At the optB88-vdW level, dibismuth tritelluride (P-3c1) shows a barrier height for layer gliding of 0.83 meV/Å² and an energy barrier for interlayer sliding at the more resistant gap if two exist of 0.83 meV/Å².
At the r2SCAN+rVV10 level, Cs2Ba2Te3 (R-3m) shows a barrier height for layer gliding of 5.61 meV/Å² and an energy barrier for interlayer sliding at the more resistant gap if two exist of 5.61 meV/Å².
According to r2SCAN+rVV10, TaS2 (Ama2) has a barrier height for layer gliding of 0.26 meV/Å² and an energy barrier for interlayer sliding at the more resistant gap if two exist of 0.26 meV/Å².
At the r2SCAN+rVV10 level, zinc hexathiohypodiphosphate (C2/m) shows a barrier height for layer gliding of 1.19 meV/Å² and an energy barrier for interlayer sliding at the more resistant gap if two exist of 1.19 meV/Å².